Computed values

compound & symmetry & case & method & remark & result \\
\hline
ScPb2TaO6 & Pmm2 & uniaxial strain ∥ [001]: +2% & r²SCAN & doubtful & harmonic mean of the directional hole effective masses 0.638 m_e \\
CdZnV2O7 & C2 & - & PBE & doubtful & harmonic mean of the directional hole effective masses 1.635 m_e \\
Na3AuI4 & R-3m & - & PBEsol & - & harmonic mean of the directional hole effective masses 0.936 m_e \\
Ca2F3Cl & R3m & at p = 6 GPa & PBEsol & doubtful & harmonic mean of the directional hole effective masses 1.855 m_e \\
GaAlBN3 & P3m1 & at p = 6 GPa & LAK & - & harmonic mean of the directional hole effective masses 0.603 m_e \\
TaNbO5 & I4mm & at p = 6 GPa & PBEsol & doubtful & harmonic mean of the directional hole effective masses 1.462 m_e \\
Al2B3N3P2 & Cm & at p = 5 GPa & PBE & - & harmonic mean of the directional hole effective masses 0.441 m_e \\
gamma-trilithium phosphate & - & - & PBEsol & doubtful & harmonic mean of the directional hole effective masses 3.995 m_e \\
ordered Sn0.5Ge0.5Se & Pmc2_1 & biaxial ε∥ = -1.5%, (001) plane & rev-vdW-DF2 & - & harmonic mean of the directional hole effective masses 0.303 m_e; energy difference ΔE with respect to the unstrained lattice 3.380 meV/atom; mean in-plane stress (negative in compression) -1.401 GPa \\
BiSbSTe2 & R3m & biaxial ε∥ = +1%, (0001) plane & LDA & doubtful: the gap is so narrow that the bands may be inverted & harmonic mean of the directional hole effective masses 0.053 m_e \\
beta-Si3N4 & P63/m & -1% biaxial strain in the (10-10) plane & GFN1-xTB (tight binding) & - & harmonic mean of the directional hole effective masses 1.711 m_e; energy difference ΔE with respect to the unstrained lattice 2.479 meV/atom; mean in-plane stress (negative in compression) -3.537 GPa \\
Rh2O3(III)-type indium(III) oxide & - & applied [100]–[001] shear of +2.25% & r²SCAN & doubtful & harmonic mean of the directional hole effective masses 2.485 m_e \\
Mg3H4O5 & P-3m1 & uniaxial strain ∥ [1-100]: -1% & rev-vdW-DF2 & - & harmonic mean of the directional hole effective masses 1.321 m_e; energy difference ΔE with respect to the unstrained lattice 0.532 meV/atom; uniaxial stress σ (positive in tension) -1.706 GPa \\
Ba2PbSnF8 & P4mm & - & GLLB-SC & - & harmonic mean of the directional hole effective masses 1.748 m_e \\
HfZrTiO6 & P3m1 & - & PBE & - & harmonic mean of the directional hole effective masses 0.718 m_e \\
PZO (PbZrO3) & P4mm & biaxial ε∥ = +1%, (001) plane & PW91 & - & harmonic mean of the directional hole effective masses 0.608 m_e \\
Zn6S5Se & P3m1 & -3% biaxial strain in the (0001) plane & PBE & - & harmonic mean of the directional hole effective masses 0.406 m_e \\
lead scandium niobate (Pb2ScNbO6) & Amm2 & - & LDA+U & - & harmonic mean of the directional hole effective masses 0.543 m_e \\
BaYbPI & R3m & - & PBE & doubtful & harmonic mean of the directional hole effective masses 0.704 m_e \\
NiPO3 & C2/m & - & PBE & doubtful & harmonic mean of the directional hole effective masses 3.410 m_e \\
CaSnTi2O6 & P4/mmm & - & PBE & doubtful & harmonic mean of the directional hole effective masses 0.814 m_e \\
ZrGeSi4N8 & Pm & - & PBE & - & harmonic mean of the directional hole effective masses 1.272 m_e \\
Sr3Zr2PbO9 & P4/mmm & - & r²SCAN & - & harmonic mean of the directional hole effective masses 0.589 m_e \\
Y3GeN3O2 & Fmm2 & lattice fixed to that of La3GeN3O2 & r²SCAN & doubtful: a control may not isolate what it is meant to, or may not be quite as described & harmonic mean of the directional hole effective masses 1.692 m_e \\
HgFI & P-4m2 & - & PBE+D3(BJ) & doubtful & harmonic mean of the directional hole effective masses 1.155 m_e \\
Sb2STe2 & - & two-dimensional crystal, +2.4% equibiaxial in-plane strain & r²SCAN & doubtful & harmonic mean of the directional hole effective masses 0.852 m_e \\
Li2BiNbO6 & R-3 & biaxial ε∥ = -1%, (0001) plane & PBE & doubtful & harmonic mean of the directional hole effective masses 2.188 m_e \\
rubidium telluride (Rb2Te) & P6_3/mmc & at p = 4.5 GPa & revPBE+D3(BJ) & - & harmonic mean of the directional hole effective masses 0.423 m_e \\
PbCdO2 & P4mm & - & rev-vdW-DF2 & doubtful & harmonic mean of the directional hole effective masses 0.686 m_e \\
RbLiTa2O6 & Fm-3m & on the lattice of CsLiTa2O6 & PBE & doubtful & harmonic mean of the directional hole effective masses 1.554 m_e \\
ordered MoS0.5Se1.5 & P-6m2 & - & MS2 & - & harmonic mean of the directional hole effective masses 1.113 m_e \\
ordered Cs0.5Rb0.5GeCl3 & Pm & - & PBEsol & doubtful & harmonic mean of the directional hole effective masses 2.133 m_e \\